GGA-PBEsol run on Ni3Si (Pm-3m), on the lattice of Ni3Ge finished: mean Fermi velocity = 1.612 10⁵ m/s, largest spin moment on one atom = 0.000 μB
GGA-PBE run on HfZrO4 (Pc), -1.6% uniaxial strain along [001] finished: calculated smallest direct gap = 4.213 eV
PBE+D3(BJ) run on Nb3 Re1 S4 Se4 (P3m1, no. 156), biaxial ε∥ = -2%, (0001) plane finished: density of states within about 0.4 eV of the Fermi level = 0.701 states/eV per atom, energy relative to the unstrained cell = 10.76 meV/atom, mean in-plane stress, positive in tension = -4.133 GPa
GGA-PBEsol run on NiIn2S4 thiospinel (remark: not the ground state) finished: volume = 19.9 Å³ per atom
GGA-PBEsol run on Ag1 As1 Sn1 (P42/mmc, no. 131) finished: density of states within about 0.2 eV of the Fermi level = 0.309 states/eV per atom, shear modulus (Hill average) = 8.17 GPa, Young's modulus (Hill average) = 23.27 GPa, elastic constant C11 = 126.1 GPa, elastic constant C12 = 34.30 GPa, elastic constant C13 = 35.89 GPa
PET-MAD-S 1.6 (machine-learned potential) run on Ga1 N3 Sc2 (P-3m1, no. 164), ε_[11-20] = -0.8%, uniaxial (remark: without LO-TO splitting) finished: highest zone-center phonon frequency = 701 cm⁻¹
HSEsol run on ordered In0.5Ga0.5S (P63mc, no. 186) finished: calculated smallest direct gap = 1.807 eV
PBE0@PBE run on GeSi5 (Cm), +2.4% biaxial strain in the (001) plane, other dimensions held finished: calculated band gap = 1.59 eV